Within r²SCAN+U, ferrobustamite (CaFeSi₂O₆) is found to have a CBM effective mass of 0.52 m_e.